Calculated properties

Within LDA, Hg4Se3S (Cm) is found to have a hole effective mass m_h* harmonically averaged over directions of 0.697 m0. TaWCo3Ni3 (Amm2, #38) was studied in EAM (force field) (remark: without LO-TO splitting), where its ω_max(Γ) equals 300 1/cm. Within revTPSS, SrMg2Sb2O8 (R-3, #148) (under biaxial strain of +2.25% in the (0001) plane, other dimensions fixed) is found to have a computed minimum direct band gap of 2.229 eV. SbAs3Te6 (P2_1/m, #11) was studied in r2SCAN, where its lattice constant a equals 12.14 Å, its lattice parameter b equals 4.104 Å, its lattice constant c equals 13.65 Å, its density equals 5.646 g/cm^3, its avg. NN distance r_NN equals 2.735 Å and its ∠(a, c) of the conventional cell equals 105.9 degrees. Al2Ti2O7 (C2/m, #12) was studied in MACE-MPA-0 (machine-learned potential) (remark: without LO-TO splitting), where its ω_max(Γ) equals 910 1/cm. Within TPSS, WCu3 (Immm, #71) is found to have a N(E) within ~0.4 eV of E_F of 0.615 states/eV per atom. Sn4PbSi3 (Amm2, #38) was studied in MACE-MPA-0 (machine-learned potential), where its VRH shear modulus G equals 9.73 GPa, its Young's modulus E in the Hill approximation equals 27.12 GPa, its isotropic Poisson ratio (VRH) equals 0.394, its polycrystalline longitudinal elastic wave velocity v_l equals 3.231 km s⁻¹, its aggregate shear-wave velocity V_S equals 1.351 km s⁻¹ and its Debye temperature from elastic wave velocities equals 146.7 K. ScZr4TiGe4 (P4/m, #83) was studied in r2SCAN, where its atomic volume equals 19.0 Å³ per atom. CaSO4 (I4_1/a, #88) (using the CaSeO4 cell parameters) was studied in HSE06@PBE, where its computed minimum direct band gap equals 7.714 eV. Within LDA (VWN), Zr2Mn (I4/mmm) is found to have a computed energy band gap of 0.00 eV. NbIr2 (P6/mmm) was studied in PBEsol (remark: doubtful), where its elastic stiffness constant C33 equals 480.1 GPa. BaSrTiS4 (P21/m) was studied in MS1, where its conduction-band effective mass equals 1.30 m0. Kr (Im-3m, #229) (at 1 GPa) was studied in HSE06+D3, where its computed energy band gap equals 8.75 eV. Experiment gives Kr (solid, Fm-3m) at ambient pressure a band gap of 11.7 eV (20 K, optical absorption). Within OFR2, Co8NiAg (P3m1, #156) is found to have a magnetic moment per atom of 1.41 μ_B/atom. Au4Al5 (P-1, #2) was studied in PBEsol, where its wavenumber of the lowest-lying optical phonon at the Brillouin zone centre (negative if imaginary) equals 53.34 1/cm. PbCO3 (Pmmn) was studied in HSE06+BSE, where its median photon energy of the optical transitions equals 6.927 eV. Within PBEsol, Sc4ZrO (C2/c, #15) is found to have a ΔE_f of -1.04 eV per atom. Mn4N (Pm-3m, #221) (-1.5% (110) biaxial strain) was studied in r2SCAN, where its N(E) within ~0.2 eV of E_F equals 0.847 states/eV per atom, its spin polarization near the Fermi level equals -53.48 % and its largest local spin magnetic moment μ_spin equals 3.950 μB. In the lab, unstrained Mn4N (ε, Pm-3m) shows an ordered moment of 3.85 μB (for Mn, 77 K, corner site Mn I (0,0,0), neutron diffraction). Within r2SCAN, RbGaBr6 (P1) is found to have a Debye temperature from elastic wave velocities of 85.89 K. Hf2TaNiSi4 (Pmm2, #25) was studied in MS2, where its N(E) within ~0.2 eV of E_F equals 0.505 states/eV per atom. Within PBEsol, Pd4Ag5 (C2/m, #12) (-1.5% (001) biaxial strain) is found to have a N(E) within ~0.2 eV of E_F of 0.345 states/eV per atom, an energy difference ΔE with respect to the unstrained lattice of 4.465 meV per atom and an average in-plane normal stress (+ tensile, − compressive) of -3.072 GPa. Within HSE06, MgV2ZrO6 (R3, #146) ((10-10)-layered antiferromagnetic order) is found to have a magnetic moment per atom of 0.00 μ_B/atom. CuAgIrBr6 (R3, #146) (+1.2% (0001) biaxial strain) was studied in rVV10, where its atomic volume equals 25.9 Å³ per atom. Within LAK, HfPtSSe3 (Cm) (remark: doubtful: it includes the strain energy of another functional's geometry) is found to have a ΔE_f of -0.94 eV per atom.